At the LAK on r2SCAN geometries level, an H atom (neighbours Ga at 1.54 Å (which has 3 O); nearest O at 2.24 and 2.62 Å) at an O vacancy with one H 3.0 Å away (charge 0; as H on metal; the missing O was bonded to 2 Ga and 1 Zn; the metals nearest to the vacant site are Zn at 2.1 Å, In at 2.1 Å, In at 2.5 Å, Ga at 3.2 Å and Ga at 3.6 Å) in a-In–Ga–Zn–O with cation ratio In:Ga:Zn = 2:3:1 (remark: not checked against measurements; a learned potential made the glass; this form is never the stable one in HSE06) shows an isotropic hyperfine constant A_iso of ¹H of 6.4 MHz, a smallest-magnitude eigenvalue of the ¹H hyperfine matrix of 4.9 MHz, an intermediate-magnitude principal value of the ¹H hyperfine tensor of 5.3 MHz and a ¹H A-tensor principal value (largest by absolute value) of 9.0 MHz.

At the LAK on r2SCAN geometries level, an H atom (neighbours Zn at 1.72 Å (which has 3 O), In at 1.87 Å (3 O); nearest O at 2.65 and 2.77 Å) at an O vacancy with one H 3.3 Å away (charge 0; as H on metal; the missing O was bonded to 1 In and 2 Zn; the metals nearest to the vacant site are In at 2.0 Å, In at 2.0 Å, In at 2.6 Å, In at 2.7 Å and In at 3.8 Å) in a-In-Zn-O (cation ratio In:Zn = 2:1) (remark: not checked against measurements; a learned potential made the glass; it may ionize in a larger cell; this form is never the stable one in HSE06) shows an isotropic hyperfine constant A_iso of ¹H of 111 MHz, a smallest-magnitude eigenvalue of the ¹H hyperfine matrix of 109 MHz, an intermediate-magnitude principal value of the ¹H hyperfine tensor of 111 MHz and a ¹H A-tensor principal value (largest by absolute value) of 114 MHz.

According to LAK on r2SCAN geometries, an H atom (neighbours Ga at 1.55 Å (which has 3 O); nearest O at 2.40 and 2.58 Å) at an O vacancy holding one H (charge 0; as H on metal; the missing O was bonded to 2 Ga and 1 Zn; nearest metals Ga at 1.7 Å, Zn at 2.0 Å, Ga at 2.3 Å, Zn at 3.2 Å and Ga at 3.3 Å) in a-In–Ga–Zn–O with cation ratio In:Ga:Zn = 1:3:6 (remark: not checked against measurements; a learned potential made the glass; this form is never the stable one in HSE06) has an isotropic hyperfine constant A_iso of ¹H of 3.1 MHz, a smallest-magnitude eigenvalue of the ¹H hyperfine matrix of 2.0 MHz, an intermediate-magnitude principal value of the ¹H hyperfine tensor of 2.2 MHz and a ¹H A-tensor principal value (largest by absolute value) of 5.1 MHz.

At the r²SCAN level, an H atom (neighbours In at 1.84 Å (which has 4 O), In at 2.05 Å (5 O), Ga at 2.19 Å (3 O); nearest O at 2.64 and 2.72 Å) at an O vacancy holding one H (charge 0; as H on metal; the missing O was bonded to 2 In and 2 Ga; nearest metals Ga at 1.8 Å, In at 2.0 Å, In at 2.3 Å, Ga at 2.5 Å and Ga at 3.7 Å) in a-In-Ga-O (cation ratio In:Ga = 1:2) (remark: not checked against measurements; a learned potential made the glass; it may ionize in a larger cell; this form is never the stable one in HSE06) shows an isotropic hyperfine constant A_iso of ¹H of 75.6 MHz, a smallest-magnitude eigenvalue of the ¹H hyperfine matrix of 67.5 MHz, an intermediate-magnitude principal value of the ¹H hyperfine tensor of 69.1 MHz and a ¹H A-tensor principal value (largest by absolute value) of 90.2 MHz.